Calculated properties

| compound | system | method | CN_eff(Zr) | mean bond length of zirconium atoms [Å] | CN_eff(O) | mean bond length of oxygen atoms [Å] |
|---|---|---|---|---|---|---|
| polar orthorhombic (Pca21) ZrO2 with uncompensated vacancies on 1.56% of the O sites | clamped to the polar phase's (111) plane at 0% biaxial strain, in its own lowest orientation, Zr32O63 cell | r2SCAN+rVV10 | 6.6 | 2.145 | 3.4 | 2.144 |